| Formula | Space group | Method | Result |
|---|---|---|---|
| ZrGe<sub>4</sub>SiN<sub>8</sub> | R3m | PBEsol | long-wavelength index of refraction (isotropic average) 2.783 |
| KCsS | R-3m | PBEsol | long-wavelength index of refraction (isotropic average) 1.857; linear birefringence (e-ray index minus o-ray index) -0.025 |
| LiAlS<sub>2</sub> (lithium aluminum disulfide) | R-3m | PBEsol | long-wavelength index of refraction (isotropic average) 2.441; linear birefringence (e-ray index minus o-ray index) -0.189 |
| half-Heusler HfCoBi | F-43m | PBEsol | long-wavelength index of refraction (isotropic average) 4.445; linear birefringence (e-ray index minus o-ray index) 0.000 |